Computed values

Mg on Ga's site near the interface of amorphous SiO2 on amorphous InGaZnO4 (model 2), 3.9 Å into the amorphous InGaZnO4 from interface 1
functional: HISS
remark: one site in one model; shallow levels aren't counted
preferred charge state for a Fermi level at the valence band top of amorphous InGaZnO<sub>4</sub>: 1 e
defect charge state with the Fermi level at the conduction band edge of amorphous InGaZnO<sub>4</sub>: -1 e

missing O atom near the interface of amorphous Al<sub>2</sub>O<sub>3</sub> with amorphous InGaZnO<sub>4</sub>, interface 2, depth 0.7 Å into a-InGaZnO<sub>4</sub>, CN(Al) = 1, CN(Ga) = 1, CN(In) = 1
functional: TASK
remark: one site in one model; shallow levels aren't counted; a lower structure may be missing
preferred charge state for a Fermi level at the valence band top of amorphous InGaZnO<sub>4</sub>: 2 e
defect charge state with the Fermi level at the conduction band edge of amorphous InGaZnO<sub>4</sub>: 0.00 e